NaCl-type TmBi, hole-type charge carriers by HSE06 → Seebeck coefficient at 600 K (doping 1e+18 per cm³) -11 μV/K, Seebeck coefficient at 600 K (doping 1e+19 per cm³) -11 μV/K, Seebeck coefficient at 600 K (doping 1e+20 per cm³) -9 μV/K, Seebeck coefficient at 600 K (doping 1e+21 per cm³) 11 μV/K
SrZnCl4 in I4_1/a, no. 88, conduction-band electrons by r2SCAN with spin–orbit coupling → Seebeck coefficient at 600 K (doping 1e+18 per cm³) -537 μV/K, Seebeck coefficient at 600 K (doping 1e+19 per cm³) -346 μV/K, Seebeck coefficient at 600 K (doping 1e+20 per cm³) -199 μV/K, Seebeck coefficient at 600 K (doping 1e+21 per cm³) -95 μV/K
C6H12O14P2Zn in P-1, no. 2, hole-type charge carriers by HSE06 with spin–orbit coupling (remark: The holes are so heavy that they may hop rather than move in bands, which the calculation assumes) → Seebeck coefficient at 600 K (doping 1e+18 per cm³) 779 μV/K, Seebeck coefficient at 600 K (doping 1e+19 per cm³) 580 μV/K, Seebeck coefficient at 600 K (doping 1e+20 per cm³) 382 μV/K, Seebeck coefficient at 600 K (doping 1e+21 per cm³) 183 μV/K
GeSi2O6 in C2/c, holes by HSE06 with spin–orbit coupling → Seebeck coefficient at 600 K (doping 1e+18 per cm³) 750 μV/K, Seebeck coefficient at 600 K (doping 1e+19 per cm³) 552 μV/K, Seebeck coefficient at 600 K (doping 1e+20 per cm³) 356 μV/K, Seebeck coefficient at 600 K (doping 1e+21 per cm³) 175 μV/K
Cu2MoO4 in Fd-3m, no. 227, conduction-band electrons by r2SCAN with spin–orbit coupling (remark: The undoped crystal's own electrons and holes change the coefficient by 10 μV/K or more up to 10¹⁹ per cm³ at 900 K, and the second set's often at heavier doping and lower temperature too. Those values hang on the gap, and on giving electrons and holes the same relaxation time. r2SCAN usually makes a gap too narrow. HSE06 gives these bands a gap of 1.94 eV) → Seebeck coefficient at 600 K (doping 1e+18 per cm³) -822 μV/K, Seebeck coefficient at 600 K (doping 1e+19 per cm³) -630 μV/K, Seebeck coefficient at 600 K (doping 1e+20 per cm³) -433 μV/K, Seebeck coefficient at 600 K (doping 1e+21 per cm³) -243 μV/K
SrPdTeO6 in P312, no. 149, conduction-band electrons by r2SCAN with spin–orbit coupling → Seebeck coefficient at 600 K (doping 1e+18 per cm³) -778 μV/K, Seebeck coefficient at 600 K (doping 1e+19 per cm³) -580 μV/K, Seebeck coefficient at 600 K (doping 1e+20 per cm³) -382 μV/K, Seebeck coefficient at 600 K (doping 1e+21 per cm³) -190 μV/K
Ca3Ta2O8 in C2/c, no. 15, hole-type charge carriers by r2SCAN with spin–orbit coupling → Seebeck coefficient at 600 K (doping 1e+18 per cm³) 760 μV/K, Seebeck coefficient at 600 K (doping 1e+19 per cm³) 561 μV/K, Seebeck coefficient at 600 K (doping 1e+20 per cm³) 362 μV/K, Seebeck coefficient at 600 K (doping 1e+21 per cm³) 154 μV/K
C6H6N4O3Pb in P-1, no. 2, hole-type charge carriers by r2SCAN with spin–orbit coupling → Seebeck coefficient at 600 K (doping 1e+18 per cm³) 750 μV/K, Seebeck coefficient at 600 K (doping 1e+19 per cm³) 552 μV/K, Seebeck coefficient at 600 K (doping 1e+20 per cm³) 353 μV/K, Seebeck coefficient at 600 K (doping 1e+21 per cm³) 154 μV/K
BaAgP in P6_3/mmc, no. 194, hole-type charge carriers by HSE06 with spin–orbit coupling → Seebeck coefficient at 600 K (doping 1e+18 per cm³) 479 μV/K, Seebeck coefficient at 600 K (doping 1e+19 per cm³) 285 μV/K, Seebeck coefficient at 600 K (doping 1e+20 per cm³) 115 μV/K
Li2CaHfF8 in I-4, no. 82, hole-type charge carriers by HSE06 with spin–orbit coupling (remark: The holes are so heavy that they may hop rather than move in bands, which the calculation assumes) → Seebeck coefficient at 600 K (doping 1e+18 per cm³) 880 μV/K, Seebeck coefficient at 600 K (doping 1e+19 per cm³) 681 μV/K, Seebeck coefficient at 600 K (doping 1e+20 per cm³) 483 μV/K, Seebeck coefficient at 600 K (doping 1e+21 per cm³) 283 μV/K
MgPSe2S in C2/m, no. 12, hole-type charge carriers by HSE06 with spin–orbit coupling → Seebeck coefficient at 600 K (doping 1e+18 per cm³) 657 μV/K, Seebeck coefficient at 600 K (doping 1e+19 per cm³) 459 μV/K, Seebeck coefficient at 600 K (doping 1e+20 per cm³) 263 μV/K, Seebeck coefficient at 600 K (doping 1e+21 per cm³) 85 μV/K
cubic Ca2Sn in Fm-3m, electrons by HSE06 with spin–orbit coupling → Seebeck coefficient at 600 K (doping 1e+18 per cm³) -560 μV/K, Seebeck coefficient at 600 K (doping 1e+19 per cm³) -364 μV/K, Seebeck coefficient at 600 K (doping 1e+20 per cm³) -180 μV/K, Seebeck coefficient at 600 K (doping 1e+21 per cm³) -60 μV/K